Compound & Symmetry & Case & Theory & Volume [Å³/atom] \\
\hline
NaCd$_2$InS$_4$ & I$\bar{4}$2m & - & ωB97X & 25.9 \\
K2TeI6 & Fm-3m & - & PET-MAD-S 1.6 (machine-learned potential) & 43.7 \\
MgHg$_5$Se$_4$Te$_2$ & P3m1 & under biaxial strain of +1% in the (0001) plane & GGA-PBEsol & 30.7 \\
Ta2Nb2Mo3Pt & Pmmm & - & GGA-PBEsol & 16.3 \\